Calculated properties

According to HSE06-D3//r²SCAN+rVV10, butanal adsorbed on Si0.5Ge0.5(100)-(2×1), with one H on each dimer atom (molecular adsorption, coverage 0.82 nm⁻²) (remark: not checked against measurements; one random arrangement of the alloy; at best metastable, as a reacted form is lower in r2SCAN+rVV10) has an adsorption energy, defined as E(adsorbate/surface) − E(surface) − E(free adsorbate) of -0.41 eV.

According to HSE06-D3//r²SCAN+rVV10, iPrOH adsorbed on amorphous Al2O3 with 7.2 F per nm² (molecular adsorption, coverage 0.90 nm⁻²) (remark: not checked against measurements; one small patch, and a learned potential made the glass; the surface is metastable, as it has a lower form) has an adsorption energy, defined as E(adsorbate/surface) − E(surface) − E(free adsorbate) of -1.70 eV.

According to rev-vdW-DF2//r²SCAN+rVV10, adsorbed CH2F2 on amorphous SiO2 at an OH coverage of 4.1 groups per nm² (molecular adsorption, coverage 0.69 nm⁻²) (remark: the same calculation in r2SCAN+rVV10 missed its lab check; one small patch, and a learned potential made the glass; the surface is metastable, as it has a lower form) has an adsorption energy, defined as E(adsorbate/surface) − E(surface) − E(free adsorbate) of -0.46 eV.

According to r²SCAN+rVV10, AlF3 adsorbed on the bare (111) facet of Cu (molecular adsorption, coverage 1.14 nm⁻²) (remark: this method missed its lab check; counts from the monomer, though the vapour can be largely dimers) has an adsorption energy, defined as E(adsorbate/surface) − E(surface) − E(free adsorbate) of -1.21 eV.

At the r²SCAN+rVV10 level, atomic nitrogen adsorbed on the Si(100)-(2×1) surface with one OH and one H per dimer, all OH groups on the same side of the dimer row (0.85 adsorbates per nm²) (remark: not checked against measurements; the gap nearly closes, so it's sensitive to the cell and method; a bond of the surface opens) shows an adsorption energy, defined as E(adsorbate/surface) − E(surface) − E(free adsorbate) of -4.95 eV and a binding energy relative to ½ N2 (negative = more stable than ½ N2) of -0.15 eV.

According to RPBE-D3//r²SCAN+rVV10, atomic H adsorbed on 4H-SiC(0001), with one OH on each top Si atom (1.02 adsorbates per nm²) (remark: not checked against measurements; an idealized termination) has an adsorption energy, defined as E(adsorbate/surface) − E(surface) − E(free adsorbate) of -0.04 eV and a binding energy relative to ½ H2 (negative = more stable than ½ H2) of 2.25 eV.

At the RPBE//rev-vdW-DF2 level, atomic Cl adsorbed on Ni/Si-terminated NiSi(111) (remark: the same calculation in rev-vdW-DF2 missed its lab check) shows an energy of adsorption (negative = exothermic) of -3.45 eV and a formation energy referenced to gas-phase HCl and H2 of -1.25 eV.

According to rev-vdW-DF2//r²SCAN+rVV10, AlCl3 on hydroxylated m-HfO2(-111) (2.3 terminal OH, 2.3 bridging OH, 2.3 H2O per nm²) (molecular adsorption, coverage 0.76 nm⁻²) (remark: not checked against measurements; counts from the monomer, though the vapour can be largely dimers; a bond of the surface opens) has an adsorption energy, defined as E(adsorbate/surface) − E(surface) − E(free adsorbate) of -2.56 eV.